crystal & symmetry & method & remark & excess enthalpy over a mechanical mixture of Pmm2 GaAl$_{5}$As$_{6}$ and Pmm2 GaAl$_{5}$Sb$_{6}$ [meV/atom] \\
\hline
GaAl$_{5}$Sb$_{5}$As & No. 25 & LAK & doubtful: it includes the strain energy of another functional's geometry & 15.07 \\